Within r²SCAN, a neutral Ir vacancy in B19 WIr (Pmma) (Ir-rich) is found to have an E_f (unrelaxed) of 4.03 eV and a total moment difference (final − initial) of 0.0 Bohr magnetons.